DD-PBE0 on HSE06 geometries run on BN (F-43m), Cu on B's site, charge -1, spin 1/2, about Cs symmetry, nucleus: Cu with 4 N at 1.81 to 1.82 Å, part of the defect and with the most spin (remark: transition-metal guests' couplings missed their lab check; the orbital term is left out, and may be large) finished: anisotropic part (A∥ − A_iso)/2 of the ⁶³Cu hyperfine interaction = -166 MHz
r2SCAN on HSE06 geometries run on low quartz (SiO2), (Hf_{Si} + Cu_{i}) complex, charge 0, spin 1/2, about C1 symmetry, nucleus: Cu with 2 O at 2.14 to 2.17 Å and 1 Hf at 2.61 Å, part of the defect and with the most spin (remark: transition-metal guests' couplings missed their lab check; this charge is never the stable one; the orbital term is left out, and may be large) finished: anisotropic part (A∥ − A_iso)/2 of the ⁶³Cu hyperfine interaction = 24.1 MHz
r2SCAN on HSE06 geometries run on wurtzite ZnO (P63mc), Cu on Zn's site next to Li on Zn's site, charge -1, spin 1/2, about Cs symmetry, nucleus: Cu with 4 O at 1.86 to 2.02 Å, part of the defect and with the most spin (remark: transition-metal guests' couplings missed their lab check; the orbital term is left out, and may be large) finished: anisotropic part (A∥ − A_iso)/2 of the ⁶³Cu hyperfine interaction = 262 MHz
DD-PBE0 on HSE06 geometries run on 3C-SiC, Cu_{Si} center, 3C polytype, charge -2, spin 1/2, about C1 symmetry, nucleus: Cu with 4 C at 2.01 to 2.04 Å, part of the defect and with the most spin (remark: transition-metal guests' couplings missed their lab check; the orbital term is left out, and may be large) finished: anisotropic part (A∥ − A_iso)/2 of the ⁶³Cu hyperfine interaction = -95.6 MHz
DD-PBE0 on HSE06 geometries run on monoclinic HfO2, (Zr_{Hf} + Cu_{i}) complex, charge +2, spin 1/2, about C1 symmetry, nucleus: Cu with 4 O at 1.90 to 1.91 Å and 2 Hf at 2.55 Å, part of the defect and with the most spin (remark: transition-metal guests' couplings missed their lab check; the orbital term is left out, and may be large) finished: anisotropic part (A∥ − A_iso)/2 of the ⁶³Cu hyperfine interaction = -252 MHz